DFT results

According to rev-vdW-DF2, the band of the O-H stretch of weakly hydrogen-bonded OH bonded to Si (the lower in wavenumber of 2 such; 2 modes per cell) at the reacting site before the step Ru(chd)(CO)3 → Ru(chd)(CO)2* + CO (chd = 1,3-cyclohexadiene) on α-cristobalite SiO2(101) surface with 4.9 single silanol groups per nm² (1.6 nm² per periodic cell) has an average length of the stretching bonds of 0.981 Å.
At the DFT (r2SCAN) level, the (010) surface of HfO2 (Pca21) (polar orthorhombic structure, axes b < c < a, 20.1 Å slab, relaxed in the 1×1 cell, cut between atomic planes 0.71 Å apart, with O outermost on both sides, for the Hf atom 0.99 Å below the outermost atom) shows an out-of-plane displacement Δz from the bulk site (positive outward) of -0.08 Å, a magnitude of the lateral shift from the unrelaxed bulk position of 0.21 Å, a Bader charge of 2.57 e and a nearest Hf–O separation of 1.976 Å.